Calculated properties

Na$_2$MgSn (P6$_3$/mmc, #194) was studied in HSE06, where its calculated direct band gap equals 0.50 eV.

Within r2SCAN, Al$_2$GeSe (I$\bar{4}$2d, #122) (temperature: 300) is found to have a phonon thermal conductivity κ$_{ph}$ in the direction where it is highest, from the Boltzmann equation with r2SCAN at room temperature of 23.07 W/m-K, a direction-averaged phonon thermal conductivity of the isotopically pure crystal at room temperature from the Boltzmann transport equation with r2SCAN of 24.04 W/m-K, a four-phonon (4ph) share of scattering among the phonons responsible for heat transport at room temperature from the Peierls–Boltzmann equation in r2SCAN of 9.0 %, a phonon mean free path at 50% cumulative lattice thermal conductivity at room temperature (BTE, r2SCAN) of 233.2 nm, a r2SCAN-BTE κ$_l$ ∥ a at room temperature of 23.07 W/m-K and a lattice thermal cond. κ$_{latt}$ ∥ b (T = 300 K, r2SCAN, Boltzmann eq.) of 23.07 W/m-K.

The (001) surface of CsNaBi (I4/mmm) was studied in r2SCAN, where its specific surface energy equals 0.12 J/m^2.

Within r²SCAN+U, SrCu$_2$O$_4$ (Ibam, #72) is found to have a mean atomic volume of 13.8 Å³/atom.

YSbSe3 (Pnma) was studied in r2SCAN, where its formation energy per atom equals -1.20 eV atom⁻¹.

ordered W$_{0.5}$Mo$_{0.5}$Tc (221) (Fm$\bar{3}$m, #225) was studied in r2SCAN, where its specific surface energy equals 3.00 J/m^2.

Within HSE06, HgBe$_2$Te$_3$ (Fdd2, #43) is found to have a calculated direct band gap of 2.21 eV.

Within Boltzmann equation in r²SCAN, 4H-gallium(III) nitride (temperature: 300) is found to have a directionally averaged lattice contribution to the thermal conductivity at room temperature (DFT, r2SCAN) of 177.1 W/m-K, a lowest principal lattice thermal conductivity at room temperature from the phonon Boltzmann equation with r2SCAN force constants of 162.71 W/m-K, a max-to-min anisotropy ratio of the phonon thermal conductivity at room temperature from r²SCAN BTE calculations of 1.13, an average phonon linewidth-to-frequency ratio at room temperature from the Boltzmann transport equation with r2SCAN of 0.20 % and a fractional contribution of intermode tunnelling to κ$_{ph}$ at room temperature from the phonon Boltzmann equation in r2SCAN of 0.00 %. When GaN (wurtzite, P63mc) is measured, the thermal conductivity is 2.25 W/(cm K) (300 K).

Within r2SCAN, RbLuF$_4$ (Pnma, #62) (remark: without LO-TO splitting) is found to have a top zone-centre optical mode of 460 cm^-1.

Mn$_2$Co$_7$Ge$_3$ (116) (I4/mmm, #139) was studied in r2SCAN, where its specific surface energy equals 1.92 J/m^2.

Within r²SCAN+rVV10, SbNF$_{10}$ (P4/n, #85) is found to have a formation energy per atom of -1.57 eV atom⁻¹.

Within r2SCAN, the (10-14) surface of Nb2CH (R-3m) is found to have a specific surface energy of 2.25 J/m^2.

Within r2SCAN, the (11-20) surface of Sc3Ni2AuSnSb2 (P3m1) (no spin) is found to have a WF of 4.06 eV.

Within phonons at Γ and the response to a field (r²SCAN+rVV10), KTl3Te2SeS (P21) (temperature: 300, bands: hse06, carriers: electrons, doping: 19) is found to have a static dielectric constant used in AMSET of 26.2 and a polar phonon effective energy ħω_eff of 11 meV.

LiGaAl$_2$O$_5$ (Ima2, #46) was studied in r2SCAN, where its density equals 3.73 g/cc, its ΔE vs. competing phases equals 154 meV per atom and its cohesion energy equals 5.55 eV atom⁻¹.

Within HSE06, Zr2OS3 (P21/m) is found to have a min[E$_{CB2}$(k) − E$_{CB1}$(k)] for k near the CBM (HSE06, up to 5 eV) of 0.00 eV and a HSE06-calculated limited DOS effective mass of electrons of 1.11 mₑ.